Computed values

With r2SCAN+U, we obtain for BaCr10O15 [Cmce, No. 64] an E_above_hull of 39 meV/atom and a ρ of 5.39 g/cm^3.
With r2SCAN+rVV10, we obtain for Tl3LaNp2S6 [C2/m] an E_f of -1.57 eV/atom.
Calculations on AuCu9Pd2 [P4/mmm, No. 123] with DFT (r2SCAN) yield an ε_2 at 3 eV excluding the intraband (Drude) term of 8.8 and an ε_2 at 5 eV excluding the intraband (Drude) term of 5.2.
With r2SCAN+rVV10, we obtain for Br3HoSm [C2/m, No. 12] a DOS effective mass m_d* of the conduction band of 3.3 m0, a N_c at 300 K of 1.5e+20 cm^-3, a splitting between the lowest and second-lowest conduction bands of 0.04 eV, an effective mass (holes) of 3.0 m0, a hole density-of-states effective mass of 6.3 m0 and a N_v at 300 K of 4e+20 cm^-3.
With DFT (r2SCAN), we obtain for AlMnPt6 [P4/mmm, No. 123] a modulus of elasticity in shear of 86.5 GPa, an elastic modulus (E) of 231 GPa, a Poisson's ratio of 0.34, a ρ of 17.5 g/cm^3, a B of 236 GPa and a universal anisotropic index of 0.39.
With DFT (r2SCAN), we obtain for ordered SrNi2Ge0.5Si0.5 [P-3m1, No. 164] an avg. Bader vol. (Sr) of 20.1 Å3, an avg. Bader vol. (Ni) of 16.9 Å3, an avg. Bader vol. (Ge) of 21.2 Å3 and an avg. Bader vol. (Si) of 20.2 Å3.
Calculations on AuCoF6 [P-1, No. 2] with r2SCAN+U+rVV10 yield an E_f of -1.61 eV/atom.
With DFT (r2SCAN), we obtain for GePdSr2 [Amm2, No. 38] an average interband dielectric loss factor ε″ over the 800–2500 nm band of 11.